1. Al5AuPtSr (100) surface (space group Imm2), 6.2 Å slab: r²SCAN+D3(BJ)-ATM (remark: doubtful) DOS within ~0.2 eV of EF 0.377 states/eV per atom
2. Rh3Mn2Ge (11-20) surface (space group P-3m1), 8.5 Å slab: BEEF-vdW DOS within ~0.2 eV of EF 0.778 states/eV per atom, spin polarisation of the electronic states near the Fermi level 19.76 %, maximum local spin moment 3.890 μB
3. Al2Sc (11-20) surface (space group P6/mmm), 13.4 Å slab: r2SCAN meta-GGA DOS within ~0.2 eV of EF 0.463 states/eV per atom
4. Sc3SiSe, thin (100)-oriented layer, roughly 15 angstroms thick, using the ordered phase's crystallographic axes, outermost scandium atoms replaced by yttrium: r2SCAN meta-GGA DOS within ~0.2 eV of EF 1.009 states/eV per atom
5. Au2NiLa2 (010) surface (space group C2/m), 8.0 Å slab: AM05 DOS within ~0.2 eV of EF 0.681 states/eV per atom
6. Bi2AuMg6 (10-10) surface (space group P-62m), 13.2 Å slab: HISS DOS within ~0.2 eV of EF 0.106 states/eV per atom
7. Ni2YMgSi2 (11-20) surface (space group P-3m1), 6.0 Å slab: r2SCAN meta-GGA DOS within ~0.2 eV of EF 0.598 states/eV per atom
8. PtScMg, thin (001)-oriented layer, roughly 8 angstroms thick, using the ordered phase's crystallographic axes, outermost scandium atoms replaced by hafnium: r2SCAN meta-GGA DOS within ~0.2 eV of EF 0.737 states/eV per atom
9. VZr4CN4 (110) surface (space group I4mm), 4.5 Å slab: GGA-PBEsol DOS within ~0.2 eV of EF 0.559 states/eV per atom, maximum local spin moment 0.000 μB
10. FeMnS2 (space group P-4m2), 2D sheet, 1 monolayer: rVV10 (remark: doubtful: the average over energy may be far from the value at the Fermi level itself, and can even change the other way) DOS within ~0.2 eV of EF 0.644 states/eV per atom
11. InCu3Se4 (100) surface (space group I-42m), 14.0 Å slab: HISS DOS within ~0.2 eV of EF 0.454 states/eV per atom
12. InPt5, thin (010)-oriented layer, ~8 Å thick ({110} of the parent cubic lattice), outermost Pt replaced by Pd: GGA-PBEsol DOS within ~0.2 eV of EF 1.226 states/eV per atom
13. Al2Ir (space group P-62m): HISS DOS within ~0.2 eV of EF 0.172 states/eV per atom
14. ordered Ba0.5Sr0.5, thin (001)-oriented layer, thickness t ≈ 10 Å: DFT-LDA DOS within ~0.2 eV of EF 1.409 states/eV per atom
15. GaPdZr2 (space group P4/mmm): OFR2 DOS within ~0.2 eV of EF 0.712 states/eV per atom
16. NiPd3Co2 (11-20) surface (space group P3m1), 6.6 Å slab: HSE06 hybrid DFT DOS within ~0.2 eV of EF 0.221 states/eV per atom, spin polarisation of the electronic states near the Fermi level 0.20 %, maximum local spin moment 2.299 μB
17. SnPd7P2 (110) surface (space group Fmmm), 5.9 Å slab: r2SCAN meta-GGA DOS within ~0.2 eV of EF 0.444 states/eV per atom
18. Ga6ZnCa2 (110) surface (space group C2/m), 10.1 Å slab: WC DOS within ~0.2 eV of EF 0.369 states/eV per atom
19. ReMoTiS6 (space group Cm), 2D sheet, 2-layer stack: rVV10 DOS within ~0.2 eV of EF 0.215 states/eV per atom
20. Ba3Ga2Ge2 (space group Immm), (010) surface, 7.5 Å film: HSEsol DOS within ~0.2 eV of EF 0.476 states/eV per atom
21. C14 Laves phase Os2Gd (10-10) surface, 4.6 Å slab: GGA-PBEsol DOS within ~0.2 eV of EF 1.399 states/eV per atom, spin polarisation of the electronic states near the Fermi level 1.34 %, maximum local spin moment 7.003 μB
22. MnScGe (100) surface (space group P4/nmm), 9.5 Å slab: r2SCAN meta-GGA DOS within ~0.2 eV of EF 0.574 states/eV per atom, spin polarisation of the electronic states near the Fermi level -4.89 %, maximum local spin moment 3.500 μB
23. PtBa2 (11-20) surface (space group R-3m), 9.0 Å slab: HSE06 hybrid DFT DOS within ~0.2 eV of EF 0.458 states/eV per atom
24. PdTiZr (001) surface (space group P4/nmm), 10.5 Å slab: BEEF-vdW DOS within ~0.2 eV of EF 1.912 states/eV per atom